Calculated properties

We ran a collision-limit estimate on PBE0-D3(BJ) on the gas-phase reaction AlCl2(Me-amd) → AlCl2 + Me-amd (Me-amd: N,N'-dimethylacetamidinato) (remark: not checked against measurements) and found that its log10 of the upper-bound first-order rate constant (s⁻¹) in the high-pressure limit at 200 °C is -35.3, its log10 of the upper-bound first-order rate constant (s⁻¹) in the high-pressure limit at 300 °C is -25.6 and its log10 of the upper-bound first-order rate constant (s⁻¹) in the high-pressure limit at 400 °C is -18.8.